r2SCAN predicts that Ni7Co (P-6m2, hexagonal) has a shear modulus of 80 GPa and a modulus of elasticity of 214 GPa.